First-principles data

a-InGaZnO4 (low density, 5.53 g/cc), Ga atom (bonded to 4 O; 3.50 Å from the defect) at an O vacancy holding one H (charge -1; as H on metal; the missing O was bonded to 1 Ga and 2 Zn; nearest metals Zn at 1.8 Å, Zn at 2.5 Å, Ga at 2.7 Å, Zn at 3.4 Å and Ga at 3.8 Å) by DFT (r2SCAN) (remark: such values missed their lab check; a learned potential made the glass; metals trap two of the electrons, and in HSE06 such forms are almost never as stable as charge +1) => ⁷¹Ga C_Q -12.5 MHz, electric-field-gradient (EFG) asymmetry η 0.35